Simulation summary

With transition-state theory on rev-vdW-DF2//r²SCAN+rVV10, we obtain for MoCl5 adsorbed on a full inhibitor layer of 1,2,4-triazole (bound by triazole → C2H3N3*; 2.7 per nm²), less one molecule per cell, on bare (110) face of tungsten (slab cell with a surface area of 1.48 nm²) (remark: not checked against measurements; with estimated vibrations) an Arrhenius E_des for intact molecular desorption at 400 °C of 6.12 eV, a log10 of the molecular desorption rate constant in s⁻¹ at 250 °C of -40.3, a log10 of the molecular desorption rate constant in s⁻¹ at 400 °C of -27.1 and a log10 of the molecular desorption rate constant in s⁻¹ at 550 °C of -18.8.
With LAK on r²SCAN geometries, we obtain for a Ga atom (bonded to 4 O; 3.87 Å from the defect) (the lower in coupling of 2 such) at an O vacancy holding one H (charge +1; as H on metal; the missing O was bonded to 2 In and 1 Zn; nearest metals Zn at 1.8 Å, In at 2.1 Å, In at 2.1 Å, Ga at 3.3 Å and Zn at 3.5 Å) in InGaZnO₄ (amorphous, quench rate = 3 K/ps) (remark: such values missed their lab check; a learned potential made the glass) a ⁷¹Ga quadrupolar coupling constant C_Q of -27.3 MHz.
Calculations on dissociative electron capture by Ga(OAc)₃ in the gas phase giving Ga(OAc)₂ + OAc⁻ with PBE0-D3(BJ)//ωB97X-D3(BJ) (remark: not checked against measurements) yield a 0 K thermochemical threshold energy of 1.34 eV.
With PBE0-D3(BJ)/SMD//B3LYP-D4 with no outer waters, we obtain for the aqueous-phase ligand substitution step [SiO₂(OH)₂]²⁻ + HF ⇄ [SiO₂F(OH)]²⁻ + H₂O (remark: not checked against measurements, and ωB97M-V/SMD's mean absolute error on binding constants is 8.1 log units) a log10 equilibrium constant (25 °C) of 10.2.
With PBEsol on rescaled r²SCAN geometries, we obtain for a freestanding 1.72 nm (110) film of AlPt [#198] (30-atomic-layer slab with two Al-terminated surfaces, each cleaved 0.65 Å above the underlying mixed Al–Pt layer) (remark: not checked against measurements) an energy per atom relative to the bulk crystal at 0 K of 0.211 eV per atom and a surface excess energy based on nominal area at 0 K of 2.02 J/m².
With r²SCAN+rVV10, we obtain for monoclinic P21/c HfO₂ with 6.25% cation-site Lu doping and 1.56% of O sites vacant for charge compensation (zero pressure, one Hf₃₀Lu₂O₆₃ SQS) a β of 99.3 ° and a volume/cation of 34.50 Å3.
Calculations on randomly placed H atoms on N sites in TaN [P-6m2] (5.9 per 100 lattice sites, or 12% of the N sites) with r²SCAN on PBEsol geometries yield a rough proportion of the projected density of states (PDOS) at the Fermi energy due to tantalum of 93 %, a rough proportion of the projected density of states (PDOS) at the Fermi energy due to nitrogen of 6 % and a rough proportion of the projected density of states (PDOS) at the Fermi energy due to hydrogen of 1 %.
With PBE0-D3(BJ)//ωB97X-D3(BJ), we obtain for gaseous PbCl (name: lead monochloride) (remark: not checked against measurements) an ionization energy without geometry relaxation of 7.51 eV, an IE_ad of 7.44 eV, an electron affinity (vertical) of 1.10 eV, an EA (adiabatic) of 1.25 eV and an anion vertical detachment energy of 1.32 eV.
With rev-vdW-DF2, we obtain for RuCl(CO)₃* + AlH₃Cl* -> RuHCl(CO)₃* + AlH₂Cl* on Al-terminated RuAl (100) (remark: this method missed its lab check; only an estimate, as no saddle converged) an activation energy relative to the separately adsorbed reactants of 1.14 eV.
With transition-state theory with Eckart tunneling on ωB97M-V//ωB97X-D3(BJ), we obtain for the abstraction reaction MoO₂I₂ + SiCl₃ → MoO₂I + SiCl₃I in the gas phase (remark: not checked against measurements; part of the path wasn't followed, so the barrier may be higher; overstated, as the saddle lies below the reactants) a log10 of the high-pressure-limit rate constant (cm³ molecule⁻¹ s⁻¹) at 100 °C of -15.1, a log10 of the high-pressure-limit rate constant (cm³ molecule⁻¹ s⁻¹) at 200 °C of -15.1, a log10 of the high-pressure-limit rate constant (cm³ molecule⁻¹ s⁻¹) at 300 °C of -15.1 and a log10 of the high-pressure-limit rate constant (cm³ molecule⁻¹ s⁻¹) at 400 °C of -15.1.
Calculations on the etch step (*N)2SnF2 + HF(g) → (*N)SnF3···*NH (HF adding across the Sn-N back bond; once the site has reacted with 1 HF; Sn in place of the reacting Si atom; the site also has a dative bond to *NH2) on β-Si3N4(0001) with 6.0 NH2 and 6.0 NH per nm² (1.50 nm² cell) with r²SCAN+rVV10 yield a change in the slab's outward dipole per simulation cell from the unreacted surface to the products before desorption of -0.21 e Å.
Calculations on Al(CH₃)₃F(ads) → Al(CH₃)₂F(ads) + CH₃(ads) on Mo(321) with rev-vdW-DF2 (remark: this method missed its lab check; a bond is so stretched that an adsorbate may be little more than its pieces; the barrier may be far too high, as the path may not begin at the reactant's lowest pose; the path may not begin at the reactant's pose) yield an activation energy (Ea) relative to the adsorbed reactant state of 0.40 eV.